First-principles data

With r2SCAN, we obtain for monoclinic Tl₃Cr₂HfS₆ in C2/m a total magnetic moment per atom of 0.53 μ_B/atom. Calculations on orthorhombic Zr₄CoN₂ in Cmcm with r2SCAN yield a total magnetic moment per atom of 0.00 μ_B/atom. With r2SCAN+U+rVV10, we obtain for Fr2MoBr6 in Fm-3m a total magnetic moment per atom of 0.22 μ_B/atom. With r2SCAN, we obtain for TaVRuAl in F-43m a total magnetic moment per atom of 0.75 μ_B/atom.